Calculated properties

| Compound | Symmetry | Case | Method | Volume [A^3/atom] |
|---|---|---|---|---|
| InGa2B2As5 | R3m | under 6 GPa pressure | HISS+SOC | 19 |
| MgZnSe2 | R-3m | -1.2% biaxial strain in the (10-10) plane | PBEsol | 19 |
| intermetallic Mg6Ir2Cu | P-3m1 | - | HSEsol | 16 |
| LiHfIrGe (lithium hafnium iridium germanide) | F-43m | - | r²SCAN | 15 |